Simulation summary

| Formula | Space group | System | Theory | Solution energy of In on the Hf site [eV] | ΔH_sol(In on Hf site) at saturation [eV] | Volume change per In atom substituting for Hf [Å³] |
|---|---|---|---|---|---|---|
| Hf5CN4 | R-3m | dilute In impurity | r2SCAN meta-GGA | 2.79 | 2.79 | 2.5 |